DFT results

Formula; Space group; Method; Result
TiNb3Co4Ni2Al2; Cm; LDA; density of electronic states g(E) within roughly 0.4 eV on either side of the Fermi level 0.927 states/eV per atom
Sn5GeSiC; Pm; r2SCAN; density of electronic states g(E) within roughly 0.4 eV on either side of the Fermi level 0.236 states/eV per atom
LiPt2Au9; P-3m1; PBEsol; density of electronic states g(E) within roughly 0.4 eV on either side of the Fermi level 0.345 states/eV per atom
CrHfAs2; P-3m1; LDA; "density of electronic states g(E) within roughly 0.4 eV on either side of the Fermi level 0.573 states/eV per atom; largest single-site spin moment (m_max) 2.301 Bohr magnetons"